Formula & Symmetry & System & Method & Remark & Defect formation energy [eV] \\
\hline
Pd2AuTe6 & P-31m & neutral H interstitial, 27-atom cell, from the pure elements & PET-OMAD-S (machine-learned potential) & - & 0.71 \\
Zr4InGe & P4/mcc & neutral Zr vacancy, 24-atom cell, from the pure elements & LDA & doubtful: it includes the strain energy of another functional's geometry & 3.68 \\
LaAg₃Zn₂ & #191 & neutral V_Zn defect, 36-atom host supercell, chemical potentials taken from the elemental phases & PET-MAD-S 1.6 (machine-learned potential) & - & 1.11 \\
RuCo2Cu & P4/mmm & neutral Co-on-Ru antisite, 32-atom cell, from the pure elements & r²SCAN & doubtful: it includes the strain energy of another functional's geometry & -0.37 \\
Ta₃TiC₂Sn₂ & #156 & neutral Taᵢ defect, 32-atom host supercell, chemical potentials taken from the elemental phases & r²SCAN+SOC & - & 6.84 \\
ordered Ta₀.₇₅Nb₀.₂₅Co₂ & #115 & neutral V_Ta defect (next to 12 Co and 4 Ta), 24-atom host supercell, chemical potentials taken from the elemental phases & PET-OMat-S (machine-learned potential) & - & 2.54 \\
ordered Mg₀.₅Zn₀.₅Pd & #139 & neutral Nᵢ defect, 32-atom host supercell, chemical potentials taken from the elemental phases & MS0 & doubtful: it includes the strain energy of another functional's geometry & 2.16 \\
FeSeS & #14 & neutral V_Fe defect, 24-atom host supercell, chemical potentials taken from the elemental phases & HSE06 & - & 3.21 \\
HfAs & R3m & neutral Hf interstitial, 28-atom cell, Hf-rich & r²SCAN & - & 4.16 \\
Pd₇Ag₅ & #25 & neutral V_Pd defect (site 3 of 5), supercell of 36 atoms, under palladium-rich conditions & PBEsol & - & 1.55 \\
YTi₂Rh₂ & #139 & neutral V_Y defect, 25-atom host supercell, chemical potentials taken from the elemental phases & r²SCAN+SOC & - & 3.69 \\
MgSc₂CSb & #123 & neutral Mg_Sc defect, 30-atom host supercell, chemical potentials taken from the elemental phases & r²SCAN & - & 0.89 \\
Y₂AuZn₇ & #115 & neutral V_Y defect, 30-atom host supercell, chemical potentials taken from the elemental phases & PBEsol & - & 3.59 \\
Hf2ZnC & P21/m & neutral Hf interstitial, 32-atom cell, from the pure elements & BEEF-vdW & doubtful: it includes the strain energy of another functional's geometry & 2.81 \\
MgZnSnO4 & Imma & neutral Zn-on-Mg antisite, 28-atom cell, from the pure elements & LDA & doubtful: it includes the strain energy of another functional's geometry & 2.58 \\
Ca₂ScPd₃As₄ & #115 & neutral V_Pd defect (8-fold site), 40-atom host supercell, chemical potentials taken from the elemental phases & TM & doubtful: it includes the strain energy of another functional's geometry & 1.50 \\
B₇P₄AsSb₂ & #8 & neutral V_B defect (site 7 of 7), 42-atom host supercell, chemical potentials taken from the elemental phases & HSE06 & doubtful: it includes the strain energy of another functional's geometry & 2.34 \\
SrCa₂Au & #123 & neutral V_Ca defect, 32-atom host supercell, chemical potentials taken from the elemental phases & r²SCAN+SOC & - & 1.38 \\
Co₅Ga₃ & #65 & neutral V_Co defect (site 2 of 3), supercell of 32 atoms, under cobalt-rich conditions & PBEsol & - & 0.42 \\
Ge₅Si₇ & #6 & neutral V_Ge defect (site 2 of 5), supercell of 24 atoms, under silicon-rich conditions & HSE06 & doubtful: it includes the strain energy of another functional's geometry & 3.33 \\
Mg3ZnIn & C2/m & neutral Mg vacancy (next to 1 In, 7 Mg and 5 Zn), 30-atom cell, from the pure elements & HSE06 & doubtful: it includes the strain energy of another functional's geometry & 0.56 \\
Ti2AlC & R3m & neutral Al-on-Ti antisite (site 1 of 2), 64-atom cell, from the pure elements & HSE06 & doubtful: it includes the strain energy of another functional's geometry & 2.05 \\
ordered In₀.₇₅Al₀.₂₅P & #121 & neutral Alᵢ defect, 32-atom host supercell, chemical potentials taken from the elemental phases & PBEsol & - & 2.87 \\
ZnIn3AsSe4 & P1 & neutral Se interstitial, 36-atom cell, from the pure elements & vdW-DF-cx & doubtful: it includes the strain energy of another functional's geometry & 1.33 \\
Zr₅Ge₂Sb & #69 & neutral Zrᵢ defect, 32-atom host supercell, chemical potentials taken from the elemental phases & r²SCAN & - & 4.29 \\
LaAl₂C₂ & #164 & neutral Cᵢ defect, 30-atom host supercell, chemical potentials taken from the elemental phases & PBEsol & - & 2.38 \\
Sr₂Au₆AgZn & #12 & neutral Hᵢ defect, 30-atom host supercell, chemical potentials taken from the elemental phases & r²SCAN & - & 0.32 \\
TaSn₂S₂Se₄ & #156 & neutral V_Se defect (site 3 of 4), 36-atom host supercell, chemical potentials taken from the elemental phases & HSE06+D3(BJ) & doubtful: it includes the strain energy of another functional's geometry & 1.83 \\
Co₂GaGe₂ & #164 & neutral V_Co defect, 30-atom host supercell, chemical potentials taken from the elemental phases & SevenNet-0 (machine-learned potential) & - & 0.38 \\
MgMnBi₂S₄Cl₂ & #12 & neutral Hᵢ defect, 30-atom host supercell, chemical potentials taken from the elemental phases & r²SCAN & not the ground state & 1.62 \\
V₂WSi₆ & #21 & neutral vanadium-on-silicon antisite (10-fold site), 36-atom host supercell, chemical potentials taken from the elemental phases & r²SCAN & - & 1.12 \\
SrCa₂Al & #123 & neutral V_Al defect, 32-atom host supercell, chemical potentials taken from the elemental phases & BEEF-vdW & doubtful: it includes the strain energy of another functional's geometry & 0.57 \\